DFT results

[HSE06] InCoF4 (P-43m): maximum site-projected spin moment = 2.660 Bohr magnetons
[HSE06] GaP: calculated lowest direct band-gap energy E_dir = 2.693 eV; vs experiment: smallest direct gap 2.74 eV (gap at the Γ point)
[PET-OMAD-S (machine-learned potential)] TiPd2Zn (Fm-3m): enthalpy of formation = -0.6 eV atom⁻¹
[PBEsol] InGaPSb (R3m), under biaxial strain of -0.75% in the (0001) plane: calculated E_gap = 0.0 eV
[LDA] O3-NaCoO2 (R-3m), under uniaxial strain of -3% in the [0001] direction: energy relative to the unstrained structure = 5.443 meV atom⁻¹, uniaxial stress (+ tensile, − compressive) = -6.489 GPa
[PBE+D3(BJ)] W2Mo2SeS7 (Cm), under biaxial strain of +2% in the (100) plane: calculated lowest direct band-gap energy E_dir = 1.049 eV
[PBE+D3] δ′-LiAl3: minimum optical phonon frequency ω_min at the Γ point (imaginary modes negative) = 217.1 cm⁻¹
[LDA] In5AlN6 (Cm), under uniaxial strain of +2.25% in the [100] direction: atomic volume = 15 Å^3/atom
[PBEsol] Cs2SnBr3I3 (R3m), under biaxial strain of -1% in the (11-20) plane: hole effective mass mh* harmonically averaged over directions = 0.622 mₑ, energy relative to the unstrained structure = 0.603 meV atom⁻¹, average in-plane normal stress (+ tensile, − compressive) = -0.225 GPa
[MACE-MPA-0 (machine-learned potential)] CoNi4Si10 (Immm): atomic volume = 13 Å^3/atom
[PBEsol] IrPd2NiGe2 (P-4m2), under uniaxial strain of +1.2% in the [100] direction: atomic volume = 14 Å^3/atom
[r²SCAN+D4] Mg5ZnO6 (R3): atomic volume = 12 Å^3/atom
[r²SCAN] LaNbO4 (Pmc21): hole effective mass mh* harmonically averaged over directions = 1.337 mₑ
[HSE06@PBE] Zn2AsBr (P2), +0.8% biaxial strain in the (001) plane: calculated lowest direct band-gap energy E_dir = 1.195 eV
[PBE] Ga3InO6 (R3): mass density = 6.435 g/cm³, average nearest-neighbor distance ⟨dNN⟩ = 1.978 angstrom, a = 5.197 angstrom, c-axis lattice parameter = 13.90 angstrom, In-site bond length averaged over the 6 nearest neighbours = 2.201 angstrom
[LAK] Nb3RuCN2 (I4mm), under an applied pressure of 4 GPa: density of states within about 0.2 eV of the Fermi energy = 0.510 states/eV per atom
[r²SCAN] AuFeOS (R3m), under biaxial strain of +2.4% in the (0001) plane, other dimensions fixed: maximum site-projected spin moment = 2.046 Bohr magnetons
[PBEsol] Y3ScIn4Ga4N12 (P3m1): mass density = 7.117 g/cm³, average nearest-neighbor distance ⟨dNN⟩ = 2.227 angstrom, a = 6.507 angstrom, c-axis lattice parameter = 7.750 angstrom, Ga-site bond length averaged over the 6 nearest neighbours = 2.208 angstrom
[MACE-MPA-0 (machine-learned potential)] SnSiO4 (P-421m), under biaxial strain of +1.5% in the (001) plane, other dimensions fixed: energy relative to the unstrained structure = 5.573 meV atom⁻¹, average in-plane normal stress (+ tensile, − compressive) = 5.534 GPa
[PBEsol] SnSi3CGe3 (Cm), under biaxial strain of +3% in the (001) plane: atomic volume = 20 Å^3/atom
[r²SCAN] Sb2S3, ultrathin sheet, +2% in-plane uniaxial strain perpendicular to the shortest lattice vector: CBM effective mass = 0.22 mₑ
[GFN1-xTB (tight binding)] GeSi4C5 (Cm), under biaxial strain of +3% in the (100) plane: atomic volume = 12 Å^3/atom
[rVV10] ZrPtSi (F-43m), on the lattice of TiPtSi: calculated E_gap = 1.5 eV
[PET-MAD-S 1.6 (machine-learned potential)] Zn4Sb2S (P4/mmm): G_VRH = 24.49 GPa, modulus of elasticity (Hill average) = 64.83 GPa, second-order elastic constant C11 = 107.8 GPa, second-order elastic constant C12 = 34.95 GPa, second-order elastic constant C13 = 34.52 GPa, second-order elastic constant C33 = 129.0 GPa
[SevenNet-0 (machine-learned potential)] InAlO3 (R3c) (remark: without LO-TO splitting): highest-frequency Γ mode without LO–TO splitting = 649 cm⁻¹
[PBEsol] GeSi2C3 (P63mc): static εr = 11
[PBEsol] NaMnH3 (Pm-3m), under biaxial strain of -1.5% in the (111) plane (remark: not the ground state): a = 3.667 angstrom, mass density = 2.727 g/cm³, average nearest-neighbor distance ⟨dNN⟩ = 1.981 angstrom, minimum first-shell distance around H = 1.834 angstrom, maximum first-shell bond length around hydrogen = 1.834 angstrom, lattice strain Δd/d0 of the (111) planes = 0.910 %
[PBE] RuIrSi2 (P21): density of states within about 0.2 eV of the Fermi energy = 0.681 states/eV per atom
[SevenNet-0 (machine-learned potential)] Pb2NbSnO6 (P4/mmm): atomic volume = 14 Å^3/atom
[PBEsol] ZrSiO4 (I41/amd), -1.5% uniaxial strain along [110]: direction-averaged optical dielectric constant = 4.225, n_avg (long-wavelength limit, mean over directions) = 2.056; vs experiment: unstrained ZrSiO4 (zircon, I41/amd): electronic permittivity 3.84 (at optical frequencies, approximate), refractive index 1.93 (at 589 nm, single value listed)
[PBEsol] cubic perovskite BaPaO3: atomic volume = 18 Å^3/atom
[MS2] SbAlP2 (P-4m2): atomic volume = 24 Å^3/atom